DFT results

When the (001) surface of Fe3Al3Sn2 in P-1 is calculated with DFT-r2SCAN, the γ_surf is 0.9 J m⁻².

We ran DFT-HSE06 on hexagonal InGaO3 in P6_3/mmc and found that its n-type Fermi surface complexity factor Nv*K* from HSE06 is 1, its HSE06 electron effective mass along the lightest direction is 0.24 m_e, its largest principal electron effective mass (HSE06) is 0.24 m_e, its smallest HSE06 direct gap between the first and second conduction bands near the band edge is 1.89 eV, its assured Nv*K* for electrons (HSE06) is 1 and its assured DOS mass md* for electrons from HSE06 is 0.24 m_e.

When the (010) facet of Fe5Co4Ge in C2/m is calculated with DFT-r2SCAN, the vacuum work function is 4.8 eV.

We ran DFT-r2SCAN on NbFeB3 in Cmcm and found that its largest local moment is 1.82 μ_B, its magnetization is 0.00 T, its magnitude of the spin polarisation P at the Fermi energy is 0.00 % and its energy gain of the FM state over the most stable alternative spin configuration is -53 meV per magnetic atom.

We ran DFT-r2SCAN on InGa2As3 in Cc and found that its density is 5.41 g/cc, its E_hull (compound itself excluded from the hull) is 12 meV per atom and its cohesive energy is 3.20 eV atom⁻¹.

We ran DFT-r2SCAN on LaSi2P6 in Cmc21 and found that its density is 3.34 g/cc, its E_hull (compound itself excluded from the hull) is -23 meV per atom and its cohesive energy is 4.30 eV atom⁻¹.

We ran DFT-r2SCAN on La7InNb24O72 in Cm and found that its density is 5.13 g/cc, its E_hull (compound itself excluded from the hull) is 38 meV per atom and its cohesive energy is 6.79 eV atom⁻¹.

When LiV8O14 in Pm is calculated with DFT-r2SCAN, the density is 4.48 g/cc, the E_hull (compound itself excluded from the hull) is 197 meV per atom, the cohesive energy is 5.88 eV atom⁻¹ and the DOS at the Fermi level is 0.11 per eV per atom.

We ran DFT-HSE06 on Ba2Cu2HfSe5 in C2/m and found that its computed minimum direct energy gap is 1.14 eV, its computed band gap including spin-orbit coupling is 0.81 eV, its density is 6.39 g/cc and its E_hull (compound itself excluded from the hull) is -2 meV per atom.

When Ba7La16Cu4Pt4SnO40 in P1 is calculated with r2SCAN+U (remark: the magnetic order is undecided), the magnetization M is 0.1 μ_B/atom.

When BaB4O7 (barium tetraborate) in Pnma is calculated with DFT-r2SCAN, the density is 4.55 g/cc, the E_hull (compound itself excluded from the hull) is -13 meV per atom and the cohesive energy is 6.70 eV atom⁻¹. In the lab, BaB4O7 (monoclinic, P21/c) shows a density of 3.57 g/cm³ (single crystal).

We ran DFT-r2SCAN on Ba3O2(SO4) in Cmc2_1 and found that its computed energy gap is 3.5 eV.

When ordered Cd0.75Zn0.25Se in I-42m is calculated with r2SCAN+rVV10, without spin-orbit coupling, at 300 K, the electron effective mass for density of states calculations is 0.10 m_e and the DOS effective mass md* for holes is 1.74 m_e.

When VRh4Pt4 in I4/mmm is calculated with DFT-r2SCAN, the cell volume per atom is 14 Å^3/atom.

When the (11-20) facet of Ba4ZrO6 in R-3c is calculated with DFT-r2SCAN, the γ_surf is 0.7 J m⁻².

When CuIr2O6 in P321 is calculated with DFT-r2SCAN, the bulk elastic modulus is 250 GPa.

When the (310) facet of Hf6Os7Al16 in Fm-3m is calculated with DFT-r2SCAN (remark: perhaps lowered by a distortion), the γ_surf is 2.1 J m⁻².

When Cu2CdGeTe2Se2 in Fmm2 is calculated with DFT-r2SCAN, the ΔEf is -0.3 eV atom⁻¹.

We ran r2SCAN+U on Rb5GdMo4O16 in P2/m and found that its ΔEf is -2.3 eV atom⁻¹.

We ran r2SCAN with the RPA's correction on a neutral N vacancy in ZnHfN2 in P3m1 and found that its nitrogen vacancy energy E_vac with the random-phase approximation (RPA) correction is 3.60 eV.

We ran DFT-r2SCAN on the (0001) facet of CaRu2O6 in P-31m and found that its ionisation energy is 6.4 eV.

When RhHf6Mo11O48 in Cm is calculated with DFT-HSE06, the computed minimum direct energy gap is 1.92 eV.

We ran DFT-r2SCAN on MnAl3 in P-6m2 and found that its ΔEf is -0.2 eV atom⁻¹. Experimentally, MnAl3 (phase not stated) has a formation enthalpy of -15.3 kcal/mol, or -0.166 eV/atom (298 K).

We ran DFT-r2SCAN on RbLiMoO4 (rubidium lithium molybdate) in Cc and found that its density is 3.25 g/cc, its E_hull (compound itself excluded from the hull) is -13 meV per atom and its cohesive energy is 5.07 eV atom⁻¹.